Simulation summary

| crystal | case | theory | remark | result |
|---|---|---|---|---|
| bare bixbyite In2O3(111) | C atom (bonded to 3 H and C; 2.3 Å above the adsorbate-free surface's top heavy atom; one of 3 alike) of intact adsorbed Hf(NEtMe)4, coverage 0.56 per nm² | r2SCAN ΔSCF on r2SCAN+rVV10 geometries | not checked against measurements | core-level C 1s binding-energy shift (relative to C bonded to 3 H and C in gaseous Hf(NEtMe)4) -0.23 eV; initial-state part of the C 1s shift (relative to C bonded to 3 H and C in gaseous Hf(NEtMe)4) 0.85 eV; final-state (screening) part of the C 1s shift (relative to C bonded to 3 H and C in gaseous Hf(NEtMe)4) -1.08 eV |
| hydroxylated wurtzite ZnO(0001), with 5.6 bridging OH per nm² | C atom (bonded to 3 F and C; one of 2 alike) of intact adsorbed hexafluoroacetylacetone (enol), coverage 0.92 per nm² | HSE06 ΔSCF on r2SCAN+rVV10 geometries | not checked against measurements; the slab has an unscreened polarization field; a bond of the surface opens | core-level C 1s binding-energy shift (relative to C bonded to 3 F and C in gaseous Hhfac, a mean over 2 such atoms) -3.78 eV |
| uncovered (110) face of molybdenum | C atom (in C8H13Pt; bonded to H and 2 C, and to 3 Mo of the surface; one of 2 alike) of the adsorbed product of the step Pt(MeCp)Me3 → Pt(MeCp)Me2* + Me*, coverage 0.89 per nm² | RPBE ΔSCF on r2SCAN+rVV10 geometries | not checked against measurements; the product may have lower forms | core-level C 1s binding-energy shift (relative to C bonded to H, 2 C and Pt in gaseous Pt(MeCp)Me3, C-C 1.43 Å, C-Pt 2.33 Å, after adding the adsorbate-free surface's work function) -1.12 eV |
| SiO₂(101) (α-cristobalite, single SiOH: 4.9 nm⁻²) | C atom (in a molecule with no bond to the surface; bonded to 2 H, O and C; one of 3 alike) of intact adsorbed (3-aminopropyl)triethoxysilane, coverage 0.61 per nm² | HSE06 ΔSCF on r2SCAN+rVV10 geometries | not checked against measurements | core-level C 1s binding-energy shift (relative to C bonded to 2 H, O and C in gaseous APTES) 0.37 eV |
| SiO₂ on the {0001} faces of 4H-SiC | C atom (bonded to 1 N at 1.57 Å and 3 Si at 1.90 to 1.94 Å; bonded to the added N; 1.4 Å into the 4H-SiC from the interface at the Si face (0001) of 4H-SiC) at a Si dangling bond (backed by three C) with N in place of the Si (charge 0; 1.1 Å into the 4H-SiC from the interface at the Si face (0001) of 4H-SiC) in a stack | r2SCAN ΔSCF on HSE06 geometries | atoms' shifts narrowly missed their lab check; one small model of the interface | core-level C 1s binding-energy shift (relative to the mean line inside the 4H-SiC without the defect) 1.27 eV |
| uncovered (111) face of palladium | C atom (bonded to 3 H and Si; one of 2 alike) of intact adsorbed SiMe2(NMe2)2, coverage 0.95 per nm² | r2SCAN ΔSCF on r2SCAN+rVV10 geometries | not checked against measurements | core-level C 1s binding-energy shift (relative to C bonded to 3 H and Si in gaseous SiMe2(NMe2)2, after adding the adsorbate-free surface's work function) -0.07 eV; initial-state part of the C 1s shift (relative to C bonded to 3 H and Si in gaseous SiMe2(NMe2)2, after adding the adsorbate-free surface's work function) 2.04 eV; final-state (screening) part of the C 1s shift (relative to C bonded to 3 H and Si in gaseous SiMe2(NMe2)2, after adding the adsorbate-free surface's work function) -2.11 eV |
| bare Ir(111) | C atom (bonded to H and 2 C, and to Ir of the surface; C-C 1.45 to 1.50 Å, C-surface Ir 2.18 Å) of intact adsorbed Ir(acac)3, coverage 0.63 per nm² | PBEsol ΔSCF on r2SCAN+rVV10 geometries | not checked against measurements | core-level C 1s binding-energy shift (relative to C bonded to H and 2 C in gaseous Ir(acac)3, after adding the adsorbate-free surface's work function) 0.27 eV |
| clean (0001) surface of hexagonal La₂O₃ | C atom (bonded to 3 H and C; one of 2 alike) of intact adsorbed acetylacetone (enol), coverage 0.83 per nm² | r2SCAN ΔSCF on r2SCAN+rVV10 geometries | not checked against measurements; at best metastable, as a reacted form is lower; a little less sure, as it converged slowly | core-level C 1s binding-energy shift (relative to C bonded to 3 H and C in gaseous Hacac, a mean over 2 such atoms) -1.59 eV; final-state (screening) part of the C 1s shift (relative to C bonded to 3 H and C in gaseous Hacac, a mean over 2 such atoms) -1.17 eV |
| hydroxylated m-HfO₂(1̄11) with terminal and bridging OH coverages of 2.3 and 2.3 nm⁻² | C atom (bonded to 3 H and Si; one of 3 alike) of intact adsorbed SiMe3F, coverage 0.76 per nm² | PBEsol ΔSCF on r2SCAN+rVV10 geometries | not checked against measurements; at best metastable, as a reacted form is lower | core-level C 1s binding-energy shift (relative to C bonded to 3 H and Si in gaseous SiMe3F) -0.15 eV |
| uncovered (0001) face of ruthenium | C atom (in C6H7; bonded to H and 2 C, and to Ru of the surface; one of 4 alike) of reacted Pt(MeCp)Me3 (split into C2H6Pt (on Ru), C6H7 (on Ru) and CH3 (on Ru)), coverage 0.99 per nm² | RPBE ΔSCF on r2SCAN+rVV10 geometries | not checked against measurements; other products may be lower | core-level C 1s binding-energy shift (relative to C bonded to H, 2 C and Pt in gaseous Pt(MeCp)Me3, a mean over 4 such atoms, after adding the adsorbate-free surface's work function) -1.15 eV |
| monoclinic ZrO₂(1̄11) hydroxylated to 4.5 bridged OH groups/nm² | C atom (bonded to H and 2 C; one of 4 alike) of intact adsorbed benzotriazole, coverage 0.75 per nm² | r2SCAN ΔSCF on r2SCAN+rVV10 geometries | not checked against measurements; at best metastable, as a reacted form is lower; a bond of the surface opens | core-level C 1s binding-energy shift (relative to C bonded to H and 2 C in gaseous benzotriazole, a mean over 4 such atoms) -0.61 eV; initial-state part of the C 1s shift (relative to C bonded to H and 2 C in gaseous benzotriazole, a mean over 4 such atoms) 0.29 eV; final-state (screening) part of the C 1s shift (relative to C bonded to H and 2 C in gaseous benzotriazole, a mean over 4 such atoms) -0.90 eV |
| clean AlN(101̄0) | C atom (in C6H14N; bonded to H, N and 2 C; one of 2 alike) of the adsorbed product of the step SiH3(NiPr2) → SiH3* + NiPr2*, coverage 1.08 per nm² | r2SCAN ΔSCF on r2SCAN+rVV10 geometries | not checked against measurements; the product may have lower forms | core-level C 1s binding-energy shift (relative to C bonded to H, N and 2 C in gaseous SiH3(NiPr2)) -0.73 eV; initial-state part of the C 1s shift (relative to C bonded to H, N and 2 C in gaseous SiH3(NiPr2)) 0.62 eV; final-state (screening) part of the C 1s shift (relative to C bonded to H, N and 2 C in gaseous SiH3(NiPr2)) -1.35 eV |
| clean anatase TiO₂(101) | C atom (bonded to 2 F and C; one of 2 alike) of intact adsorbed hexafluorobutadiene, coverage 0.86 per nm² | PBEsol ΔSCF on r2SCAN+rVV10 geometries | not checked against measurements; at best metastable, as a reacted form is lower; less sure, as electrons probably drifted into a level that the hole pulls down | core-level C 1s binding-energy shift (relative to C bonded to 2 F and C in gaseous C4F6) -0.33 eV |
| amorphous InGaZnO₄ with 6.9 OH groups/nm² | C atom (bonded to H and 2 C, and to Zn of the surface) of intact adsorbed Pt(MeCp)Me3, coverage 0.86 per nm² | r2SCAN ΔSCF on r2SCAN+rVV10 geometries | not checked against measurements; one small patch, and a learned potential made the glass; the surface is metastable, as it has a lower form; partly dissociated, with a bond stretched by over 18%; a bond of the surface opens | core-level C 1s binding-energy shift (relative to C bonded to H, 2 C and Pt in gaseous Pt(MeCp)Me3, 1.41, 1.43 and 2.33 Å from its heavy neighbours) -1.43 eV; initial-state part of the C 1s shift (relative to C bonded to H, 2 C and Pt in gaseous Pt(MeCp)Me3, 1.41, 1.43 and 2.33 Å from its heavy neighbours) -0.50 eV; final-state (screening) part of the C 1s shift (relative to C bonded to H, 2 C and Pt in gaseous Pt(MeCp)Me3, 1.41, 1.43 and 2.33 Å from its heavy neighbours) -0.93 eV |
| chlorinated α-Al2O3(0001), with 5.1 terminal Cl and 5.1 bridging OH per nm² | C atom (in C4H10AlO; bonded to 3 H and Al) of the adsorbed product of the step O-H* + AlMe2(OiPr) → O-AlMe(OiPr)* + CH4, coverage 0.73 per nm² | r2SCAN ΔSCF on r2SCAN+rVV10 geometries | not checked against measurements; the product may have lower forms | core-level C 1s binding-energy shift (relative to C bonded to 3 H and Al in gaseous AlMe2(OiPr)) 0.02 eV; initial-state part of the C 1s shift (relative to C bonded to 3 H and Al in gaseous AlMe2(OiPr)) 1.22 eV; final-state (screening) part of the C 1s shift (relative to C bonded to 3 H and Al in gaseous AlMe2(OiPr)) -1.20 eV |
| clean InAs(110) | C atom (in C6H14N; bonded to 3 H and C; one of 4 alike) of the adsorbed product of the step SiH3(NiPr2) → SiH3* + NiPr2*, coverage 0.64 per nm² | HSE06 ΔSCF on r2SCAN+rVV10 geometries | not checked against measurements; the product may have lower forms | core-level C 1s binding-energy shift (relative to C bonded to 3 H and C in gaseous SiH3(NiPr2)) -1.56 eV |